Crystal & Symmetry & Method & E(ZrBeSi-type) − E(this structure) [meV atom⁻¹] \\
\hline
ScCuSn & F$\bar{4}$3m & r2SCAN & 105 \\
ScAgSn & F$\bar{4}$3m & r2SCAN & 46 \\